First-principles data

Task: estimate the DFT-r2SCAN result for the (010) surface of Ti3Rh5 [Pbam] (ending in half a plane of TiRh over Rh).
Answer: outer atoms move out from slab middle (Ti) -0.38 Å and outer atoms move out from slab middle (Rh) -0.16 Å

Task: estimate the DFT-r2SCAN result for CaGa2Al2(101) [I4/mmm] (top layer a half layer of Ca, then Al).
Answer: outer atoms move out from slab middle (Ca) -0.36 Å

Task: estimate the r2SCAN+rVV10 result for AgZn2AlTe4(101) [I-42m] (top layer a half layer of Ag, then Te).
Answer: outer atoms move out from slab middle (Ag) -0.96 Å

Q: What does DFT-r2SCAN give for L10 VRh(001) (top layer a half layer of Rh, then V)?
A: The outer atoms move out from slab middle (Rh) is -0.18 Å.

Task: estimate the DFT-r2SCAN result for the (111) surface of Mg3N2 [Ia-3] (ending in 3 Mg over 3 Mg and 6 Mg).
Answer: outer atoms move out from slab middle (Mg) -0.14 Å

Q: What does r2SCAN+U give for the (010) surface of Rb2LiVCl6 [C2/m] (ending in 2 Cl over Rb2LiVCl2)?
A: The outer atoms move out from slab middle (Cl) is -0.14 Å.

Task: estimate the DFT-r2SCAN result for scheelite ScVO4(101) (top layer ScO, then O).
Answer: outer atoms move out from slab middle (O) 0.25 Å and outer atoms move out from slab middle (Sc) -0.37 Å

Task: estimate the DFT-r2SCAN result for Zr5Te4(110) [I4/m] (top layer Te, then Zr).
Answer: outer atoms move out from slab middle (Te) 0.01 Å

Q: What does r2SCAN+rVV10 give for CsSmZnTe3(010) [Cmcm] (top layer Cs, then 2 Te)?
A: The outer atoms move out from slab middle (Cs) is -0.36 Å.

Task: estimate the DFT-r2SCAN result for ZrTi2N(110) [Cmmm] (top layer a half layer of Zr, then Ti).
Answer: outer atoms move out from slab middle (Zr) -0.25 Å

Task: estimate the DFT-r2SCAN result for Sc4Pd2CuGa(0001) [R-3m] (top layer a half layer of Cu, then Sc).
Answer: outer atoms move out from slab middle (Cu) -0.43 Å

Task: estimate the DFT-r2SCAN result for Tb2MgGe2(100) [P4/mbm] (top layer a half layer of Mg, then Ge).
Answer: outer atoms move out from slab middle (Mg) -0.10 Å

Q: What does DFT-r2SCAN give for SrAu2(101) [Imma] (top layer Sr, then 2 Au)?
A: The outer atoms move out from slab middle (Sr) is -0.37 Å.

Task: estimate the DFT-r2SCAN result for the (110) surface of Mg3V2O8 [Cmce] (ending in O over half a plane of O and MgVO).
Answer: outer atoms move out from slab middle (O) 0.11 Å

Task: estimate the DFT-r2SCAN result for the (110) surface of Ca5As4P4 [C2/m] (ending in P over As).
Answer: outer atoms move out from slab middle (P) -0.60 Å

Task: estimate the DFT-r2SCAN result for SrMg3Si3(110) [Cmcm] (top layer Sr, then Mg).
Answer: outer atoms move out from slab middle (Sr) -0.15 Å